{"compound": "amorphous Al2O3 with 7.2 OH/nm²", "system": "reaction CHO2* + H* → HCOOH at a full inhibitor layer of HCOOH (bound by HCOOH + OH* → CHO2* + H2O; 4.5 per nm²), supercell area of 1.11 nm²", "method": "r2SCAN+rVV10", "remark": "one patch of a glass that a learned potential made; other bonds change too; the slab has a lower form", "Bader net atomic charge of the reacting Al at the saddle point [e]": 2.58, "Bader net atomic charge of the reacting H at the saddle point [e]": 0.67}